Computed values

Calculations on FeReO5 [Cc] with r2SCAN+U+rVV10 yield a formation enthalpy of -1.60 eV per atom. Calculations on TaZr3N4 [Cmmm] with r2SCAN yield a formation enthalpy of -1.71 eV per atom.